When a neutral Sc-on-Al antisite in Sc3RuAl2 in P4/mmm (24-atom cell, from the pure elements) is calculated with DFT-PBEsol, the E_f is 1.58 eV.

When v_Sn^{0} (next to 3 Ge and 1 Sn) in SnSiGe2 in Pm, monoclinic (32-atom cell, from the pure elements) is calculated with DFT-HSE06 (remark: doubtful: it includes the strain energy of another functional's geometry), the E_f is 2.68 eV.

We ran DFT-PBEsol on v_N^{0} (site 1 of 8) in InGaAl2N4 in Pm, monoclinic (32-atom cell, from the pure elements) and found that its E_f is 4.37 eV.

We ran r2SCAN+SOC on C_i^{0} in Ba2Al7Ge in P-4m2, tetragonal (40-atom cell, from the pure elements) and found that its E_f is 0.92 eV.

We ran PET-OMat-S (machine-learned potential) on v_Mn^{0} (site 3 of 4) in Nb3WMn8 in P3m1, trigonal (36-atom cell, from the pure elements) and found that its E_f is 2.07 eV.

We ran DFT-PBEsol on Al_i^{0} in YAlSn2 in P4/mmm, tetragonal (32-atom cell, from the pure elements) (remark: doubtful) and found that its E_f is 1.53 eV.

We ran DFT-HSE06 on W_Nb^{0} in NbWRuCo5 in Pmm2, orthorhombic (32-atom cell, from the pure elements) (remark: doubtful: it includes the strain energy of another functional's geometry) and found that its E_f is 1.06 eV.

We ran DFT-HSE06 on Ti_Mo^{0} (next to 8 Mo) in TiTa2Mo5 in I4/mmm, tetragonal (32-atom cell, from the pure elements) (remark: doubtful: it includes the strain energy of another functional's geometry) and found that its E_f is 0.28 eV.

When a neutral Ba vacancy (12-fold site) in Ba2Sr2Cu in P4/mmm (30-atom cell, from the pure elements) is calculated with DFT-HSE06 (remark: doubtful: it includes the strain energy of another functional's geometry), the E_f is 0.79 eV.

We ran r2SCAN-L on a neutral Cu vacancy in InAuCuBi in P3m1 (36-atom cell, from the pure elements) (remark: doubtful: it includes the strain energy of another functional's geometry) and found that its E_f is -0.06 eV.

When v_Cu^{0} in RhCuZn6 in Pmm2, orthorhombic (32-atom cell, from the pure elements) is calculated with DFT-PBEsol, the E_f is 0.69 eV.

We ran DFT-PBEsol on v_Ga^{0} (site 3 of 8) in Ga8P3As4Sb in Pm, monoclinic (32-atom cell, from the pure elements) (remark: doubtful) and found that its E_f is 2.51 eV.

When Se_i^{0} in Ni3InSnSe2 in R-3m, rhombohedral (28-atom cell, from the pure elements) is calculated with AM05 (remark: doubtful: it includes the strain energy of another functional's geometry), the E_f is 2.15 eV.

We ran DFT-PBEsol on Fe_Mn^{0} (14-fold site) in YMn8Fe4 in I4/mmm, tetragonal (26-atom cell, from the pure elements) (remark: doubtful: it relaxed to a cell whose proportions differ from the given one's by over 8%) and found that its E_f is 0.14 eV.

When Te_W^{0} (site 1 of 4) in TaW4S9Te in R3m, rhombohedral (45-atom cell, from the pure elements) is calculated with DFT-HSE06 (remark: doubtful: it includes the strain energy of another functional's geometry), the E_f is 6.24 eV.

We ran DFT-PBEsol on v_Ca^{0} in CaAuAl in P31m, trigonal (27-atom cell, from the pure elements) and found that its E_f is 2.48 eV.

We ran DFT-HSE06 on v_Zr^{0} (site 1 of 2) in Zr4SnC2Sb in P-6m2, hexagonal (32-atom cell, from the pure elements) (remark: doubtful: it includes the strain energy of another functional's geometry) and found that its E_f is 4.22 eV.

When a neutral P vacancy in BaPtP2 in P2/m (32-atom cell, from the pure elements) is calculated with DFT-HSE06 (remark: doubtful: it includes the strain energy of another functional's geometry), the E_f is 2.35 eV.

We ran DFT-r2SCAN on v_Cu^{0} (site 4 of 4) in Cu9ZnGa2 in P4/mmm, tetragonal (48-atom cell, from the pure elements) and found that its E_f is 0.85 eV.

We ran r2SCAN+D3(BJ) on a neutral N vacancy (next to 6 Sc) in YSc4AlN6 in Pm (24-atom cell, from the pure elements) and found that its E_f is 4.46 eV.

We ran DFT-PBEsol on v_Ga^{0} (next to 4 Sb) in Ga3Al4P3Sb4 in Cm, monoclinic (42-atom cell, from the pure elements) (remark: doubtful) and found that its E_f is 1.93 eV.

We ran MACE-MPA-0 (machine-learned potential) on a neutral O interstitial in Hf3Cu2Zn9 in C2/m (28-atom cell, from the pure elements) and found that its E_f is -3.18 eV.

We ran DFT-PBEsol on v_O^{0} (next to 1 Ti) in K2TiFeO6 in P4mm, tetragonal (40-atom cell, from the pure elements) and found that its E_f is 1.01 eV.

We ran DFT-PBEsol on Sb_In^{0} (next to 1 As and 3 Sb) in In4P2AsSb in P3m1, trigonal (32-atom cell, from the pure elements) and found that its E_f is 1.16 eV.

When v_Se^{0} in K2PbSSe in P-1, triclinic (30-atom cell, from the pure elements) is calculated with DFT-r2SCAN, the E_f is 2.66 eV.

We ran DFT-HSE06 on a neutral V-on-W antisite (site 3 of 3) in V2W3CN4 in P3m1 (40-atom cell, from the pure elements) (remark: doubtful: it includes the strain energy of another functional's geometry) and found that its E_f is -2.94 eV.

We ran r2SCAN+SOC on v_Ba^{0} in Ba2Sr8Mg in P4/mmm, tetragonal (33-atom cell, from the pure elements) (remark: doubtful: it includes the strain energy of another functional's geometry) and found that its E_f is 1.14 eV.

We ran DFT-r2SCAN on v_Sc^{0} in Sc2CoSi2 in P4/mbm, tetragonal (30-atom cell, from the pure elements) and found that its E_f is 3.39 eV.

When Y_Al^{0} in YSc2AlN4 in C2/m, monoclinic (32-atom cell, from the pure elements) is calculated with LAK (remark: doubtful: it includes the strain energy of another functional's geometry), the E_f is -1.12 eV.

When v_C^{0} in Zr2AuC in P63/mmc, hexagonal (32-atom cell, from the pure elements) is calculated with DFT-HSE06 (remark: doubtful: it includes the strain energy of another functional's geometry), the E_f is 2.39 eV.

When O_i^{0} in C15 YbAl2 (24-atom cell, Yb-rich) is calculated with MACE-MPA-0 (machine-learned potential), the E_f is -4.44 eV.

We ran DFT-r2SCAN on O_i^{0} in Zr4RhGa in I422, tetragonal (24-atom cell, from the pure elements) and found that its E_f is -4.71 eV.